Computed values

According to DFT (PBEsol), a sheet of BSb has an ionisation energy of 4.56 eV.